{"formula": "cyclo[CCH(O)CHCCHCH] adsorbed on W(110)", "xc": "r2SCAN+rVV10//rev-vdW-DF2", "remark": "the same calculation in rev-vdW-DF2 missed its lab check", "formation energy E_f with respect to gaseous H2O, CH4 and H2 [eV]": 5.52}
{"formula": "additional H atom in a-Pd78Cu6Si16", "case": "zero-point energy omitted, average of the model structures", "xc": "RPBE on rescaled r2SCAN geometries", "remark": "the same calculation in r2SCAN missed its lab check on diffusion barriers; a lowest site has an imaginary mode, so a lower one may exist; for H in metallic glasses such barriers are mostly above the measured ones; a learned potential made the glass", "diffusion barrier [eV]": 0.28}
{"formula": "alpha-quartz GeO2", "sg": "P3121", "case": "B on Ge's site, in its lowest form at each charge", "xc": "HSE", "remark": "not checked against measurements", "relaxation volume ΔV_rel of the -1 charge state, Fermi energy at the valence band edge [Å^3]": -20.4, "relaxation volume in charge state -1 with the Fermi level at the conduction band minimum [Å^3]": -29.4, "dE_f/dε_∥ ((001) biaxial strain, tension positive, charge state -1, EF = E_VBM) [meV/%]": 49, "rate of change of the formation energy with uniaxial-stress tensile strain along [100], q = -1, Fermi energy at the valence band edge, lowest value over orientations [meV/%]": -2, "formation energy change per unit tensile strain under [100] uniaxial stress, highest value over orientations, q = -1, EF at the valence band maximum [meV/%]": 28}
{"formula": "fluorine substituting for oxygen in amorphous indium gallium zinc oxide (In:Ga:Zn = 5:1:3)", "case": "original O coordination: 1 Ga at 1.92 Å, 1 Zn at 2.14 Å, 2 In at 2.26 and 2.28 Å, electron chemical potential at the CBM, referred to half a molecule each of F2 and O2", "xc": "r²SCAN", "remark": "a learned potential made the glass; not checked against measurements; one site in one model", "energy required to form the defect in charge state +1 [eV]": -0.88}
{"formula": "conversion of adsorbed MoO2(CH3)F and adsorbed hydrogen into adsorbed MoO2F and adsorbed CH4 on Mo(110)", "xc": "RPBE//rev-vdW-DF2", "remark": "this method puts whole depositions too far uphill", "reaction energy with each species adsorbed separately [eV]": -0.28}
{"formula": "monoclinic (P21/c) Hf0.5Zr0.5O2 with La on 3.12% of cation sites and F on 1.56% of anion sites", "case": "fully relaxed Zr16Hf15LaO63F supercell, one special quasi-random structure", "xc": "r2SCAN+rVV10", "remark": "not checked against measurements", "mean electronic dielectric constant": 4.71}
{"formula": "LuPdSn", "sg": "P-62m, hexagonal", "case": "r2SCAN lattice parameters and atomic positions", "xc": "HSE06 + Boltzmann transport with a constant mean free path", "remark": "the same calculation in r2SCAN missed its lab check; so anisotropic that a polycrystal's value can lie far from the mean", "295 K Hall concentration (unsigned, from the mean Hall coefficient) [×10²² cm⁻³]": 0.655, "Hall mobility per nm of mean free path at 295 K [cm²/(V s)]": 4.28}
{"formula": "aqueous conversion of [Ru(C6H5O)(H2O)5]²⁺ (octahedral, doublet, ligand bound by 1 phenolic O) to [Ru(C6H6O)(OH)(H2O)4]²⁺ (octahedral, doublet, ligand bound by 1 phenolic OH)", "case": "balanced by liquid water; ligand, in any protonation state: phenolate", "xc": "LC-ωPBE-D3(BJ)/SMD//B3LYP-D4 with no outer waters", "remark": "not checked against measurements", "standard-state Gibbs free energy change (25 °C) [kJ mol⁻¹]": 30.8}
{"formula": "S-covered Al(110) at a coverage of 17.8 S atoms/nm², starting from the clean surface", "case": "removal of one surface atom as Al(g), simulation cell with a 0.90 nm² cross-section parallel to the surface", "xc": "r2SCAN+rVV10", "remark": "not checked against measurements; a rebuilt layer, which a real surface needn't reach; an upper bound", "lowest removal energy found among the sites, with any ligands supplied by the surface [eV]": 4.50}
{"formula": "Al substituting for Ru in amorphous Ru46W28N26", "case": "averaged over the different sites", "xc": "r²SCAN", "remark": "not checked against measurements; a learned potential made the glass; only 1 site gave a value; sites were chosen for an easy hop of the host's atom", "Em (hop into adjacent Ru vacancy) [eV]": 0.59, "activation energy of the vacancy hop relative to that of Ru itself (difference in barriers minus vacancy binding) [eV]": -0.15}
{"formula": "anatase TiO2 supercell of 8 formula units with 1 Sr and 2 Ta substituting for Ti", "case": "energetically preferred among sampled configurations, mechanically free, P1 structure, axes a ≤ b of the anatase parent cell", "xc": "r2SCAN+rVV10", "remark": "not checked against measurements; includes local shifts around the defects", "mean Ti polar displacement ⟨ua⟩ [Å]": 0.007, "avg. Ti polar shift ∥ b [Å]": 0.003, "average polar displacement of Ti along c [Å]": 0.086}
{"formula": "gas-phase ion-pair formation e⁻ + GaCl2(NMe2) → GaCl2⁻ + NMe2⁺ + e⁻", "xc": "r2SCAN-D4//ωB97X-D3(BJ)", "remark": "not checked against measurements; a ground state's spin is unsure; the ion is taken intact, though it has a lower isomer", "thermochemical onset at 0 K [eV]": 8.57}